ordered Mg0.5Zn0.5O (P4/mmm, tetragonal) ((110) biaxial strain, ε = +0.8%) was studied in WC, where its strain-induced change in total energy equals 1.026 meV atom⁻¹ and its average in-plane stress (tensile positive) equals 2.114 GPa.
Within GFN1-xTB (tight binding), B2NP (Cm, monoclinic) (uniaxially strained by -0.75% along [010]) is found to have a strain-induced change in total energy of 0.858 meV atom⁻¹ and a uniaxial stress (+ tensile, − compressive) of -3.617 GPa.
Within DFT-PBEsol, Li3Sb (Fm-3m) (+1% uniaxial strain along [111]) is found to have a strain-induced change in total energy of 0.456 meV atom⁻¹ and a uniaxial stress (+ tensile, − compressive) of 0.973 GPa.
Within PET-OMAD-S (machine-learned potential), B2 MgAg (Pm-3m, cubic) ((110) biaxial strain, ε = +2.4%) is found to have a strain-induced change in total energy of 7.814 meV atom⁻¹ and an average in-plane stress (tensile positive) of 2.782 GPa.